Calculated properties

transition-state theory on ωB97M(2)//PBE0-D3(BJ) run on gas-phase reaction Zr(NEtMe)4 → ZrH(NEtMe)3 + MeN=CHMe (remark: not checked against measurements; the saddle lies below the separated products) finished: log10 of the HPL rate constant k∞ in s⁻¹ at 200 °C = -4.6, log10 of the HPL rate constant k∞ in s⁻¹ at 300 °C = -1.6, log10 of the HPL rate constant k∞ in s⁻¹ at 400 °C = 0.6
LAK on r²SCAN geometries run on amorphous InGaZnO4 of low density (5.24 g/cm³), O atom (bonded to 1 In, 1 Ga and 1 Zn; 2.98 Å from the defect) at an O vacancy holding one H (charge -1; as H on metal; the missing O was bonded to 2 In, 1 Ga and 1 Zn; nearest metals Zn at 1.8 Å, Ga at 1.9 Å, In at 2.0 Å, In at 2.6 Å and In at 3.8 Å) (remark: such values missed their lab check; a learned potential made the glass; it may ionize in a larger cell; metals trap two of the electrons, and in HSE06 such forms are almost never as stable as charge +1) finished: ¹⁷O QCC (C_Q) = 4.34 MHz